TaCuRb2Se4 in No. 70; DD-r²SCANH with spin-orbit coupling; calculated energy gap: 3.64 eV
Cd4SiSe6 in No. 9; DD-r²SCANH with spin-orbit coupling; calculated energy gap: 2.12 eV; vs experiment: band gap 1.74 eV (single crystal, direct, photocurrent quantum yield spectra)
Ni2Nb4C in No. 227; r2SCAN meta-GGA; calculated energy gap: 0.00 eV
PtAgO2 in No. 10; HSE06 hybrid DFT; calculated energy gap: 1.78 eV